First-principles data

When Bi diffusion by exchange with a vacancy in TaN in #189 (Ta-site species + V_Ta pair, chemical-potential range cut off by elemental precipitation or spontaneous vacancies, stability against other compounds not imposed) is calculated with PBEsol on r2SCAN geometries (remark: the same calculation in r2SCAN missed its lab check; may not be converged with the cell's size; diffusion in real samples may be far faster), the Q with thermal equilibrium vacancies (Ta-rich limit) is 7.66 eV and the Q with thermal equilibrium vacancies (N-rich limit) is 4.97 eV.